Calculated properties

* Rb4MoO4(O2) in C2: r²SCAN E_f -1.8 eV atom⁻¹